1. surface-fluorinated monoclinic HfO$_{2}$(-111) (F coverage: 18.3 atoms/nm²), ligand transfer F* + SiHCl(CH3)2 → H* + SiFCl(CH3)2, which hands H to a top Hf atom (originally bonded to 5 F and 3 O), surface unit cell of 1.31 nm²: RPBE//r2SCAN+rVV10 (remark: r2SCAN+rVV10 missed its lab check on barriers; the starting site has a lower form; the surface is metastable, as it has a lower form) activation barrier (from the adsorbed state) 1.01 eV, transition-state energy (relative to the separated reactants) 1.46 eV, reverse barrier (from the adsorbed products) 0.28 eV
2. the reaction MoF5(g) + 13/4 SiH2I2(g) → MoSi2(s) + 5/4 SiF4(g) + 13/2 HI(g): rev-vdW-DF2 (remark: this method missed its lab check, putting depositions too far uphill) electronic reaction energy -3.29 eV, reaction free energy with each gas at 1 bar (200 °C) -5.12 eV, reaction free energy with each gas at 1 bar (300 °C) -5.45 eV, reaction free energy with each gas at 1 bar (400 °C) -5.78 eV
3. fluorinated anatase TiO2(101), with 5.2 terminal F and 5.2 bridging F per nm², after replacing 1.7 O per nm² by 2 F each, 1.16 nm² cell: RPBE//r2SCAN+rVV10 (remark: a rebuilt layer, which a real surface needn't reach) shift of the vacuum level from the unmodified surface (against the potential deep in the slab) 0.09 eV
4. phosphorus in place of an tungsten atom in amorphous W$_{36}$Si$_{14}$N$_{50}$, averaged over sites: r2SCAN (remark: a learned potential made the glass) Bader charge of P 0.15 e, Bader volume of P 15.2 Å³, magnetic moment of P 0 μB, distance from P to its nearest atom 1.87 Å
5. gas-phase protolysis Rh(acac)(cod) + (CH3)2NNH2 → Rh(CH3N(CH3)NH)(cod) + Hacac, Hacac: acetylacetone (enol), acac: acetylacetonate, cod: 1,5-cyclooctadiene: transition-state theory with Eckart tunneling on ωB97M-V//ωB97X-D3(BJ) (remark: this method missed its lab check on rates) log10 of the rate constant in cm³ molecule⁻¹ s⁻¹ (100 °C, high-pressure limit) -27.1, log10 of the rate constant in cm³ molecule⁻¹ s⁻¹ (200 °C, high-pressure limit) -24.7, log10 of the rate constant in cm³ molecule⁻¹ s⁻¹ (300 °C, high-pressure limit) -23.2, log10 of the rate constant in cm³ molecule⁻¹ s⁻¹ (400 °C, high-pressure limit) -22.1
6. a-Ga-Zn-O (Ga:Zn = 5:1) containing an F_i defect, site where it relaxes to a fluoride ion in the -1 charge state, F coordinated to Ga (1.96 Å) and Zn (2.23 Å), Fermi level at the CBM, relative to ½F$_{2}$: DD-PBE0 (remark: a learned potential made the glass; not checked against measurements; one site in one model) formation energy (charge -1) -4.32 eV
7. indium zinc oxide (amorphous, 1 In per 5 Zn), O atom (bonded to 1 In and 3 Zn; 2.53 Å from the defect) at an O vacancy (charge +2; the missing O was bonded to 1 In and 3 Zn; nearest metals Zn at 1.7 Å, Zn at 1.9 Å, Zn at 2.5 Å, In at 2.7 Å and Zn at 3.3 Å): r2SCAN (remark: not checked against measurements; a learned potential made the glass; includes a lasting rearrangement of the glass; without the cell's charged background, about 0.2 eV higher per unit of positive charge; with the core hole its sign may differ) initial-state O 1s binding-energy shift (relative to its element's mean in the defect-free film) 0.53 eV, initial-state O 1s binding-energy shift (relative to the same atom without the defect) 0.11 eV
8. monoclinic ZrO$_{2}$, Ni on the Zr site, charge -2, spin 1, about C1 symmetry, nucleus: Ni with 5 O at 1.98 to 2.27 Å, part of the defect and with the most spin: HSE06 (remark: transition-metal guests' couplings missed their lab check; the orbital term is left out, and may be large) axial ⁶¹Ni hyperfine coupling b (A∥ = a + 2b) 4.25 MHz
9. free monolayer of h-BN, recoil ejection of N from the surface, individual trajectory of nitrogen recoiling perpendicularly outward from the very top of the slab, initial kinetic energy 20.66 eV, 3 N–B bonds to the surface, 0 K, 4.06 nm² cell: r2SCAN molecular dynamics magnetic moment within the N's atomic spheres (at 3.23 fs) 0.00 μB, magnetic moment within the N's atomic spheres (at 6.7 fs) 0.00 μB, magnetic moment within the N's atomic spheres (at 10.05 fs) 0.00 μB, magnetic moment within the N's atomic spheres (at 15.08 fs) 0.00 μB, magnetic moment within the N's atomic spheres (at 21.88 fs) 0.02 μB, magnetic moment within the N's atomic spheres (at 29.51 fs) 1.59 μB
10. a single Rh adatom at a B step (with a triangular microfacet) of Pt(111): PBEsol (remark: the same calculation in r2SCAN+rVV10 missed its lab check on metal adatoms; functionals disagree on its spin) adsorption energy at the step's foot, from the free atom (negative if bound) -5.656 eV
11. MoN (Pnma, No. 62), C at an interstitial site, secondary low-energy C kick-out site at N, 1-fold N coordination, off-site N relaxation, 0.52 Å from nearest ideal N site: RPBE on rescaled r2SCAN geometries (remark: not checked against measurements) relative energy (above r2SCAN's most stable site, which has C next to 6 Mo, host N displaced off the lattice sites; without zero-point energy) 0.24 eV
12. 4H-SiC (P6$_{3}$mc, No. 186), pair made of a Si-on-C antisite defect and H at an interstitial site, at the k site of the C sublattice, magnetization 1 μB (charge state 0) and 0 μB (charge state -1), metastable geometry in charge state 0: HSE06 (remark: one charge is never the lowest (negative U)) transition level above valence band (0/-1) 1.48 eV, transition level below conduction band (0/-1) 1.66 eV
13. clean β-Si$_{3}$N$_{4}$(0001) surface, N atom (bonded to 2 C and Ta, and to Si of the surface; N-C 1.49 to 1.50 Å, N-Ta 2.38 Å, N-surface Si 1.85 Å) of intact adsorbed Ta(NMe2)5, coverage 0.67 × 10¹⁴ cm⁻²: HSE06 ΔSCF on r2SCAN+rVV10 geometries (remark: its lab check passed, but had no case like this; the surface is metastable, as it has a lower form; at best metastable, as a reacted form is lower) core-level N 1s binding energy (from the vacuum level of the adsorbate-free surface, calibrated to one measured line) 404.96 eV, core-level N 1s binding-energy shift (relative to the substrate's own line) 2.30 eV
14. H/Si$_{0.5}$Ge$_{0.5}$(100)-(2×1) at a coverage of one H on each dimer atom, etch step (*Ge)2(*SiH)Ge• + SF4(g) → (*Ge)2(*SiH)GeF + SF3(g) (the dangling bond taking F from SF4), 1.22 nm² supercell: r2SCAN+rVV10 (remark: its k-points omit Γ, so the gap may be too wide; one random arrangement of the alloy) highest occupied level of the slab (before the step, relative to vacuum) -4.99 eV, lowest unoccupied level of the slab (before the step, relative to vacuum) -4.10 eV
15. diamond cubic Si (Fd-3m), Ga on Si's site next to In on Si's site, net spin 1 μB at charge -1 and 0 μB at charge -2: HSE06 (remark: the pair isn't bound at some charges; from an extrapolated curve; such barriers missed their lab check, and real ones can be far lower) classical capture barrier from the configuration-coordinate curves (hole capture at charge -2) 2.33 eV
16. luzonite Ga3AlAs4 (P-43m), C on Al's site, an ordered alloy, with the pure elements as reservoirs: HSE06 (remark: not checked against measurements) formation energy with Fermi level in mid gap 5.18 eV, most stable charge with Fermi level in mid gap 1 e, formation energy with Fermi level at valence band top (charge +1) 4.34 eV, formation energy with Fermi level at valence band top (charge 0) 5.65 eV, formation energy with Fermi level at valence band top (charge -1) 6.98 eV